Simulation summary

1. Ca5Cu2Sn [I4/mcm, no. 140]: r²SCAN N(EF) with SOC 0.41 per eV per atom